We ran HSE06 on near-interfacial Ga_i defect in an a-Al₂O₃/a-InGaZn₄O₇ stack (0.2 Å into the amorphous Al2O3 from interface 1, bonded to 4 O at charge +3, bonded to 3 O + 2 Zn at charge +1) (remark: one site in one model; a metastable level; not converged with the cell's size; this method missed its lab check; includes rebonding) and found that its unrelaxed trap level (+1 → +2, initial-state geometry) above the valence band top of amorphous InGaZn₄O₇ is 0.71 eV, its lattice relaxation energy following the vertical +1 → +2 transition is 1.17 eV and its total mass-weighted displacement, +2/+1 is 9.2 amu^½ Å.